{"compound": "Sc5Cl8", "space_group": "C2/m", "method": "rev-vdW-DF2", "remark": "has imaginary modes; open d shells are described poorly without a U", "d_min(Cl-Sc) [Å]": 2.469, "shortest Sc-Sc interatomic distance [Å]": 3.215}